Simulation summary

1. Mo (Im-3m), interstitial carbon atom paired with a substitutional chlorine atom on the molybdenum site, supercell size: 108 sites: PBEsol on rescaled r²SCAN geometries (remark: not checked against measurements; the interaction reaches far, so further shells and periodic images may matter; only an order of magnitude, with no vibrational entropy) log10 of the equilibrium association constant K = [XY]/([X][Y]) in dilute solution at 100 °C (pair and free-solute concentrations per host atom) 11.1, log10 of the equilibrium association constant K = [XY]/([X][Y]) in dilute solution at 400 °C (pair and free-solute concentrations per host atom) 5.9